Simulation summary

CrRu2Rh6 (C2/m) was studied in DFT (PBEsol) (remark: without LO-TO splitting), where its ω_max(Γ) equals 267 cm^-1.

Within PET-OMat-S (machine-learned potential), NbCu4 (I4/m) (remark: without LO-TO splitting) is found to have an ω_max(Γ) of 237 cm^-1.